First-principles data

We ran r2SCAN meta-GGA on PtPd2Mg [P4/mmm] (remark: without LO-TO splitting) and found that its highest zone-center phonon frequency is 258 cm⁻¹.
We ran PET-OMat-S (machine-learned potential) on Ag4Zn2Al [Cmmm] and found that its volume is 17.6 Å³ per atom.
When Rb2CdF2Cl2 [I4/mmm] is calculated with PET-MAD-S 1.6+D3(BJ) (machine-learned potential), the bulk modulus is 32 GPa.
We ran r2SCAN meta-GGA on ZrRhSb [F-43m] and found that its volume is 20.8 Å³ per atom.